Computed values

formula & system & method & ΔBE(Al 2p3/2) vs. the substrate peak [eV] \\
\hline
pristine (0001) facet of α-phase Al2O3 & surface Al atom (bonded to 3 O, and to O of the adsorbate; 0.3 Å above the adsorbate-free surface's top heavy atom) beside intact adsorbed acetone, adsorbate coverage of 0.73 per nm² & HSE06 ΔSCF on r2SCAN+rVV10 geometries & -0.16 \\